Calculated properties

Within ωB97M-V/SMD//B3LYP-D4 with no outer waters, the aqueous conversion of [Cr(C2H6NO)(H2O)4]²⁺ (octahedral, quartet, ligand bound by 1 alcohol O and 1 amine N) to [Cr(C2H7NO)(OH)(H2O)3]²⁺ (octahedral, quartet, ligand bound by 1 alcohol OH and 1 amine N, protonated at coordinated alcohol O) (balanced by liquid water; ligand, in any protonation state: ethanolamine) (remark: not checked against measurements) is found to have a Gibbs energy change under standard-state conditions at 25 °C of 5.0 kJ mol⁻¹.

the aqueous conversion of [WO(C2H4NO2)(OH)2(H2O)] (distorted octahedral, doublet, ligand bound by 1 amine N and 1 carboxyl O) to [WO(C2H4NO2)(OH)2] (square pyramidal, doublet, ligand bound by 1 amine N and 1 carboxyl O) (balanced by liquid water; ligand, in any protonation state: glycinate) was studied in r2SCAN-D4/SMD//B3LYP-D4 with no outer waters (remark: not checked against measurements), where its Gibbs energy change under standard-state conditions at 25 °C equals -2.8 kJ mol⁻¹.

the aqueous conversion of [VO(C6H5O7)(OH)(H2O)]⁻ (distorted octahedral, singlet, ligand bound by 1 alcohol O and 2 carboxyl O, protonated at carboxyl O) to [VO2(C6H6O7)(H2O)]⁻ (trigonal bipyramidal, singlet, ligand bound by 1 alcohol O and 1 carboxyl O, protonated at carboxyl O ×2) (balanced by liquid water; ligand, in any protonation state: citrate) was studied in PBE0-D3(BJ)/SMD//B3LYP-D4 with no outer waters (remark: not checked against measurements), where its Gibbs energy change under standard-state conditions at 25 °C equals -4.5 kJ mol⁻¹.

the aqueous conversion of [WF2(OH)2(H2O)2] (distorted octahedral, triplet) to [WF2(OH)2(H2O)] (trigonal bipyramidal, triplet) (atom balance closed with H2O(liq)) was studied in PBE0-D3(BJ)/SMD//B3LYP-D4 with no outer waters (remark: not checked against measurements), where its Gibbs energy change under standard-state conditions at 25 °C equals 11.5 kJ mol⁻¹.

Within r2SCAN-D4/SMD//B3LYP-D4 with no outer waters, the aqueous conversion of [Pb(C6H4O7)(H2O)]²⁻ (distorted seesaw, singlet, ligand bound by 1 alcohol O and 2 carboxyl O) to [Pb(C6H4O7)]²⁻ (trigonal pyramidal, singlet, ligand bound by 1 alcohol O and 2 carboxyl O) (balanced by liquid water; ligand, in any protonation state: citrate) (remark: not checked against measurements) is found to have a Gibbs energy change under standard-state conditions at 25 °C of 1.0 kJ mol⁻¹.

Within PBE0-D3(BJ)/SMD//B3LYP-D4 with no outer waters, the aqueous conversion of [Fe(C2H7NO)(OH)(H2O)2]⁺ (distorted trigonal bipyramidal, quintet, ligand bound by 1 alcohol OH and 1 amine N, protonated at coordinated alcohol O) to [Fe(C2H7NO)(OH)(H2O)4]⁺ (octahedral, quintet, ligand bound by 1 amine N, protonated at alcohol O) (balanced by liquid water; ligand, in any protonation state: ethanolamine) (remark: not checked against measurements) is found to have a Gibbs energy change under standard-state conditions at 25 °C of 7.4 kJ mol⁻¹.

the aqueous conversion of [Sr(NO3)(OH)(H2O)6] (distorted dodecahedral, singlet, ligand bound by 1 O) to [Sr(NO3)(OH)(H2O)5] (capped trigonal prismatic, singlet, ligand bound by 1 O) (balanced by liquid water; ligand, in any protonation state: nitrate) was studied in ωB97M-V/SMD//B3LYP-D4 with no outer waters (remark: not checked against measurements), where its Gibbs energy change under standard-state conditions at 25 °C equals -15.9 kJ mol⁻¹.

Within r2SCAN-D4/SMD//B3LYP-D4 with no outer waters, the aqueous conversion of [Ge(H3SiO4)(H2O)3]⁺ (seesaw, singlet, ligand bound by 1 O, protonated at O ×3) to [Ge(H3SiO4)(H2O)2]⁺ (trigonal pyramidal, singlet, ligand bound by 1 O, protonated at O ×3) (balanced by liquid water; ligand, in any protonation state: silicate) (remark: not checked against measurements) is found to have a Gibbs energy change under standard-state conditions at 25 °C of -3.2 kJ mol⁻¹.

the aqueous conversion of [As(PO4)(OH)2]²⁻ (trigonal pyramidal, singlet, ligand bound by 1 phosphoryl O) to [AsO(HPO4)(OH)]²⁻ (trigonal pyramidal, singlet, ligand bound by 1 phosphoryl O, protonated at phosphoryl O) (balanced by liquid water; ligand, in any protonation state: phosphate) was studied in PBE0-D3(BJ)/SMD//B3LYP-D4 with no outer waters (remark: not checked against measurements), where its Gibbs energy change under standard-state conditions at 25 °C equals 9.3 kJ mol⁻¹.

Within LC-ωPBE-D3(BJ)/SMD//B3LYP-D4 with no outer waters, the aqueous conversion of [NiF4(H2O)2]⁻ (octahedral, doublet) to [NiF4(H2O)]⁻ (trigonal bipyramidal, quartet) (atom balance closed with H2O(liq)) (remark: not checked against measurements) is found to have a Gibbs energy change under standard-state conditions at 25 °C of 17.6 kJ mol⁻¹.

Within LC-ωPBE-D3(BJ)/SMD//B3LYP-D4 with no outer waters, the aqueous conversion of [WF(OH)4(H2O)]⁻ (octahedral, triplet) to [WF(OH)4]⁻ (trigonal bipyramidal, triplet) (atom balance closed with H2O(liq)) (remark: not checked against measurements) is found to have a Gibbs energy change under standard-state conditions at 25 °C of -2.6 kJ mol⁻¹.

the aqueous conversion of [Co(C5H7O2)(H2O)4]²⁺ (octahedral, singlet, ligand bound by 2 carbonyl O) to [Co(C5H7O2)(H2O)4]²⁺ (octahedral, quintet, ligand bound by 2 carbonyl O) (ligand, in any protonation state: acetylacetonate) was studied in r2SCAN-D4/SMD//B3LYP-D4 with no outer waters (remark: not checked against measurements), where its Gibbs energy change under standard-state conditions at 25 °C equals 36.1 kJ mol⁻¹.

Within ωB97M-V/SMD//B3LYP-D4 with no outer waters, the aqueous conversion of [Hf(C2H3O2)2(H2O)4]²⁺ (dodecahedral, singlet, ligand bound by 4 carboxyl O) to [Hf(C2H3O2)(C2H4O2)(OH)(H2O)5]²⁺ (square antiprismatic, singlet, ligand bound by 2 carboxyl O, protonated at carboxyl O) (balanced by liquid water; ligand, in any protonation state: acetate) (remark: not checked against measurements) is found to have a Gibbs energy change under standard-state conditions at 25 °C of 28.0 kJ mol⁻¹.

Within r2SCAN-D4/SMD//B3LYP-D4 with no outer waters, the aqueous conversion of [Hg(C3H4N2)2(H2O)2]²⁺ (distorted seesaw, singlet, ligand bound by 2 ring N, protonated at ring N ×2) to [Hg(C3H4N2)2]²⁺ (linear, singlet, ligand bound by 2 ring N, protonated at ring N ×2) (balanced by liquid water; ligand, in any protonation state: pyrazole) (remark: not checked against measurements) is found to have a Gibbs energy change under standard-state conditions at 25 °C of 14.1 kJ mol⁻¹.

Within r2SCAN-D4/SMD//B3LYP-D4 with no outer waters, the aqueous conversion of [GeCl(OH)(H2O)2] (seesaw, singlet) to [GeCl(OH)(H2O)] (trigonal pyramidal, singlet) (atom balance closed with H2O(liq)) (remark: not checked against measurements) is found to have a Gibbs energy change under standard-state conditions at 25 °C of -14.2 kJ mol⁻¹.

the aqueous conversion of [Cd(H3SiO4)2(H2O)4] (octahedral, singlet, ligand bound by 2 O, protonated at O ×6) to [Cd(H3SiO4)2(H2O)3] (trigonal bipyramidal, singlet, ligand bound by 2 O, protonated at O ×6) (balanced by liquid water; ligand, in any protonation state: silicate) was studied in LC-ωPBE-D3(BJ)/SMD//B3LYP-D4 with no outer waters (remark: not checked against measurements), where its Gibbs energy change under standard-state conditions at 25 °C equals 6.1 kJ mol⁻¹.

Within ωB97M-V/SMD//B3LYP-D4 with no outer waters, the aqueous conversion of [La(C6H4O2)2(H2O)5]⁻ (distorted capped square antiprismatic, singlet, ligand bound by 4 phenolic O) to [La(C6H4O2)2(H2O)5]⁻ (dodecahedral, singlet, ligand bound by 3 phenolic O) (ligand, in any protonation state: catecholate) (remark: not checked against measurements) is found to have a Gibbs energy change under standard-state conditions at 25 °C of 11.2 kJ mol⁻¹.

Within ωB97M-V/SMD//B3LYP-D4 with no outer waters, the aqueous conversion of [Y(C2H4NO2)2(H2O)4]⁺ (dodecahedral, singlet, ligand bound by 2 amine N and 2 carboxyl O) to [Y(C2H4NO2)(C2H5NO2)(OH)(H2O)4]⁺ (square antiprismatic, singlet, ligand bound by 1 amine N and 2 carboxyl O, protonated at amine N) (balanced by liquid water; ligand, in any protonation state: glycinate) (remark: not checked against measurements) is found to have a Gibbs energy change under standard-state conditions at 25 °C of 18.9 kJ mol⁻¹.

Within LC-ωPBE-D3(BJ)/SMD//B3LYP-D4 with no outer waters, the aqueous conversion of [Ta(C6H10NO4)(OH)2(H2O)] (distorted pentagonal bipyramidal, singlet, ligand bound by 2 alcohol O, 1 amine N and 1 carboxyl O) to [Ta(C6H10NO4)(OH)2] (octahedral, singlet, ligand bound by 2 alcohol O, 1 amine N and 1 carboxyl O) (balanced by liquid water; ligand, in any protonation state: bicinate) (remark: not checked against measurements) is found to have a Gibbs energy change under standard-state conditions at 25 °C of -20.0 kJ mol⁻¹.

the aqueous conversion of [Co(C3H4N2)(OH)(H2O)4]²⁺ (octahedral, singlet, ligand bound by 1 ring N, protonated at ring N) to [Co(C3H3N2)(H2O)5]²⁺ (octahedral, quintet, ligand bound by 1 ring N) (balanced by liquid water; ligand, in any protonation state: imidazole) was studied in PBE0-D3(BJ)/SMD//B3LYP-D4 with no outer waters (remark: not checked against measurements), where its Gibbs energy change under standard-state conditions at 25 °C equals -38.8 kJ mol⁻¹.

the aqueous conversion of [Y(NH2O)(H2O)6]²⁺ (distorted dodecahedral, singlet, ligand bound by 1 O on N and 1 amine N) to [Y(NH2OH)(OH)(H2O)6]²⁺ (dodecahedral, singlet, ligand bound by 1 O on N, protonated at amine N) (balanced by liquid water; ligand, in any protonation state: hydroxylamine) was studied in r2SCAN-D4/SMD//B3LYP-D4 with no outer waters (remark: not checked against measurements), where its Gibbs energy change under standard-state conditions at 25 °C equals 2.7 kJ mol⁻¹.

the aqueous conversion of [Ti(NH3)(OH)4(H2O)] (distorted octahedral, singlet) to [TiO(NH3)(OH)2] (tetrahedral, singlet) (atom balance closed with H2O(liq)) was studied in ωB97M-V/SMD//B3LYP-D4 with no outer waters (remark: not checked against measurements), where its Gibbs energy change under standard-state conditions at 25 °C equals 2.5 kJ mol⁻¹.

the aqueous conversion of [Zr(C2H5O2)(OH)(H2O)5]²⁺ (distorted capped octahedral, singlet, ligand bound by 1 alcohol O, protonated at alcohol O) to [Zr(C2H5O2)(OH)(H2O)6]²⁺ (dodecahedral, singlet, ligand bound by 1 alcohol O, protonated at alcohol O) (balanced by liquid water; ligand, in any protonation state: ethylene glycol) was studied in LC-ωPBE-D3(BJ)/SMD//B3LYP-D4 with no outer waters (remark: not checked against measurements), where its Gibbs energy change under standard-state conditions at 25 °C equals 13.6 kJ mol⁻¹.

the aqueous conversion of [Fe(C7H4O3)(H2O)4]⁺ (octahedral, sextet, ligand bound by 1 carboxyl O and 1 phenolic O) to [Fe(C7H5O3)(OH)(H2O)4]⁺ (octahedral, sextet, ligand bound by 1 carboxyl O, protonated at phenolic O) (balanced by liquid water; ligand, in any protonation state: salicylate) was studied in ωB97M-V/SMD//B3LYP-D4 with no outer waters (remark: not checked against measurements), where its Gibbs energy change under standard-state conditions at 25 °C equals 14.2 kJ mol⁻¹.

the aqueous conversion of [Hf(C8H4O4)(OH)2(H2O)3] (distorted pentagonal bipyramidal, singlet, ligand bound by 2 carboxyl O) to [Hf(C8H4O4)(OH)2(H2O)2] (octahedral, singlet, ligand bound by 2 carboxyl O) (balanced by liquid water; ligand, in any protonation state: phthalate) was studied in PBE0-D3(BJ)/SMD//B3LYP-D4 with no outer waters (remark: not checked against measurements), where its Gibbs energy change under standard-state conditions at 25 °C equals -16.4 kJ mol⁻¹.

Within LC-ωPBE-D3(BJ)/SMD//B3LYP-D4 with no outer waters, the aqueous conversion of [TaO(C2H3O2)2(OH)2(H2O)]⁻ (distorted octahedral, singlet, ligand bound by 2 carboxyl O) to [TaO(C2H3O2)2(OH)2]⁻ (pentagonal bipyramidal, singlet, ligand bound by 4 carboxyl O) (balanced by liquid water; ligand, in any protonation state: acetate) (remark: not checked against measurements) is found to have a Gibbs energy change under standard-state conditions at 25 °C of 1.5 kJ mol⁻¹.

Within PBE0-D3(BJ)/SMD//B3LYP-D4 with no outer waters, the aqueous conversion of [Ti(C6H4O2)(H2O)4]⁺ (octahedral, doublet, ligand bound by 2 phenolic O) to [Ti(C6H5O2)(OH)(H2O)3]⁺ (octahedral, doublet, ligand bound by 1 phenolic O and 1 phenolic OH, protonated at coordinated phenolic O) (balanced by liquid water; ligand, in any protonation state: catecholate) (remark: not checked against measurements) is found to have a Gibbs energy change under standard-state conditions at 25 °C of 9.9 kJ mol⁻¹.

the aqueous conversion of [Mg(C6H5O2)(H2O)4]⁺ (octahedral, singlet, ligand bound by 1 phenolic O and 1 phenolic OH, protonated at coordinated phenolic O) to [Mg(C6H5O2)(H2O)5]⁺ (octahedral, singlet, ligand bound by 1 phenolic O, protonated at phenolic O) (balanced by liquid water; ligand, in any protonation state: catecholate) was studied in ωB97M-V/SMD//B3LYP-D4 with no outer waters (remark: not checked against measurements), where its Gibbs energy change under standard-state conditions at 25 °C equals 9.2 kJ mol⁻¹.

the aqueous conversion of [Cr(C2H5O7P2)(OH)(H2O)3]⁻ (octahedral, quartet, ligand bound by 2 phosphoryl O, protonated at alcohol O and phosphoryl O) to [Cr(C2H4O7P2)(H2O)3]⁻ (octahedral, quartet, ligand bound by 1 alcohol O and 2 phosphoryl O, protonated at phosphoryl O) (balanced by liquid water; ligand, in any protonation state: 1-hydroxyethane-1,1-diphosphonate) was studied in PBE0-D3(BJ)/SMD//B3LYP-D4 with no outer waters (remark: not checked against measurements), where its Gibbs energy change under standard-state conditions at 25 °C equals 10.0 kJ mol⁻¹.

Within ωB97M-V/SMD//B3LYP-D4 with 12 explicit outer waters and a learned potential's vibrations, the aqueous conversion of [Co(C6H8N3O2)(H2O)3]⁺ (octahedral, quartet, ligand bound by 1 amine N, 1 carboxyl O and 1 ring N, protonated at ring N) to [Co(C6H8N3O2)(H2O)4]⁺ (octahedral, quartet, ligand bound by 1 amine N and 1 ring N, protonated at ring N) (balanced by liquid water; ligand, in any protonation state: L-histidinate) (remark: not checked against measurements; unsure by about 10 kJ/mol) is found to have a Gibbs energy change under standard-state conditions at 25 °C of 2.0 kJ mol⁻¹.

Within LC-ωPBE-D3(BJ)/SMD//B3LYP-D4 with no outer waters, the aqueous conversion of [Hf(C2O4)2(OH)(H2O)2]⁻ (pentagonal bipyramidal, singlet, ligand bound by 4 carboxyl O) to [Hf(C2O4)2(OH)(H2O)]⁻ (octahedral, singlet, ligand bound by 4 carboxyl O) (balanced by liquid water; ligand, in any protonation state: oxalate) (remark: not checked against measurements) is found to have a Gibbs energy change under standard-state conditions at 25 °C of 17.3 kJ mol⁻¹.

the aqueous conversion of [Y(NO3)(OH)(H2O)5]⁺ (distorted dodecahedral, singlet, ligand bound by 2 O) to [Y(NO3)(OH)(H2O)6]⁺ (dodecahedral, singlet, ligand bound by 1 O) (balanced by liquid water; ligand, in any protonation state: nitrate) was studied in LC-ωPBE-D3(BJ)/SMD//B3LYP-D4 with no outer waters (remark: not checked against measurements), where its Gibbs energy change under standard-state conditions at 25 °C equals 15.4 kJ mol⁻¹.